vdW-DF3-opt1 run on CsCaBr3 (No. 63), (100) slab, t_film = 4.3 Å (remark: doubtful: it includes the strain energy of another functional's geometry) finished: specific surface energy = 0.29 J m⁻²
DFT (PBEsol) run on MgCrF6 (No. 149), (11-20) slab, t_film = 9.6 Å finished: specific surface energy = 0.86 J m⁻²